{"formula": "tetragonal Nb5Se2", "sg": "I4/mmm", "xc": "optB86b-vdW", "E_form [eV per atom]": -0.45}
{"formula": "monoclinic LiTlCl4", "sg": "C2/m", "xc": "r2SCAN+rVV10", "E_form [eV per atom]": -1.33}
{"formula": "orthorhombic PrFeO3", "sg": "Pnma", "xc": "r2SCAN+U", "remark": "4f moments left out", "maximum magnetic moment on an individual atom [μB]": 3.93, "saturation magnetic polarisation Js [T]": 0.00, "min(E_non-FM) − EFM [meV per magnetic atom]": -234, "measured": "saturation magnetisation 0.00716 T (orthoferrite (perovskite), 298 K, weak net moment of canted antiferromagnet)"}
{"formula": "spinel magnesium thiochromite", "xc": "r2SCAN+rVV10", "maximum magnetic moment on an individual atom [μB]": 2.79, "saturation magnetic polarisation Js [T]": 0.54, "min(E_non-FM) − EFM [meV per magnetic atom]": 8}
{"formula": "orthorhombic Cs2Te2", "sg": "Pbam", "xc": "DFT-HSE06", "calculated min. direct gap [eV]": 1.90}
{"formula": "Ti4TaN4", "sg": "I4/m", "xc": "DFT-r2SCAN", "density [g/cm³]": 7.44, "cohesive energy per atom [eV per atom]": 6.79, "DOS(EF) [per eV per atom]": 0.40}
{"formula": "Rb2Au5In3", "sg": "C2/m", "case": "(112) surface", "xc": "DFT-r2SCAN", "work function Φ [eV]": 3.34}
{"formula": "Fe3CoGa", "sg": "R-3m", "xc": "DFT-r2SCAN", "calculated band gap Eg [eV]": 0.00}
{"formula": "monoclinic YTiO3F", "sg": "C2/m", "xc": "DFT-r2SCAN", "shear modulus G [GPa]": 43, "Young's modulus (Y) [GPa]": 111}
{"formula": "rutile GeO2", "sg": "P42/mnm", "xc": "DFT-r2SCAN", "bulk modulus B [GPa]": 252, "measured": "bulk modulus 258 GPa (rutile, K' fixed at 7)"}
{"formula": "rhombohedral Ag2HfTeO6", "sg": "R3", "xc": "DFT-r2SCAN", "E_form [eV per atom]": -1.57}
{"formula": "trigonal Ba6N3Br2Cl", "sg": "P-3m1", "xc": "r2SCAN+rVV10", "E_form [eV per atom]": -1.55}
{"formula": "triclinic SiTeS", "sg": "P-1", "xc": "r2SCAN+rVV10", "E_form [eV per atom]": -0.38}
{"formula": "monoclinic potassium tetrafluoroargentate(II)", "xc": "DFT-r2SCAN", "density [g/cm³]": 3.60, "energy relative to competing phases [meV atom⁻¹]": -10, "cohesive energy per atom [eV per atom]": 3.45}
{"formula": "Magnéli phase tetravanadium heptoxide", "xc": "r2SCAN+U+rVV10", "shear modulus G [GPa]": 92, "Young's modulus (Y) [GPa]": 243}
{"formula": "CrWO4", "sg": "Cmmm", "xc": "DFT-r2SCAN", "E_form [eV per atom]": -2.31}